DFT results

Within HISS, near-interface N_O with added H in a-SiO2/a-InGaZnO4 (model 2) (z = 1.8 Å into amorphous SiO2, with z = 0 at interface 1) (remark: one site in one model; a metastable level in HSE06; the passivant doesn't stay bonded at the defect; includes a wider rearrangement of the stack; an unsure charge correction; its depth differs with its charge; the same calculation in HSE06 missed its lab check) is found to have an ε(+4/+3) − E_VBM, a-InGaZnO4 of 1.49 eV.
Within HISS, substitutional N on an O site near the amorphous Al2O3/amorphous InGaZnO4 interface (z = 0.2 Å into amorphous InGaZnO4, with z = 0 at interface 1) (remark: one site in one model; one charge is only metastable; the glass itself may hold the carrier; includes a wider rearrangement of the stack; its depth differs with its charge; the same calculation in HSE06 missed its lab check) is found to have an ε(+4/+3) − E_VBM, a-InGaZnO4 of 3.87 eV.